DFT results

| formula | space group | method | calculated band gap [eV] |
|---|---|---|---|
| Cs2TlGaF6 | Fm-3m | PBE | 4.81 |
| SrHf2Se4 | Cmcm | HSE06 | 0.00 |
| LiLu2O3(OH) | Pm | PBE0 | 6.28 |
| defect chalcopyrite HgAl2Se4 | I-4 | GW (G0W0@r²SCAN) | 2.92 |
| natisite-type Li2VSiO5 | - | PBE | 0.45 |
| Ge9As2Te9 | Cm | HSE06 | 0.31 |
| NaSi | P-43n | DD-r²SCANH | 1.51 |
| Ti3NbAl2 | P-3m1 | r²SCAN | 0.00 |
| LiCuB2Se4 | I-4 | HSE06 | 2.61 |
| RhPS | P2_13 | r²SCAN | 1.67 |
| CrF2 | P2_1/c | HSE06 | 3.99 |
| KBaBiCl6 | P-31c | DD-RSH-CAM with spin-orbit coupling | 5.50 |